Computed values

compound; space group; case; theory; calculated band gap [eV]; lab value
trigonal Pr2O2Se; P-3m1; -; WC; 0.00; -
alpha-Ga2O3; R-3c; +2.4% biaxial strain in the (10-10) plane, other dimensions held; HSE06; 4.03; unstrained Ga2O3 (α, corundum, R-3c): band gap 5.1 eV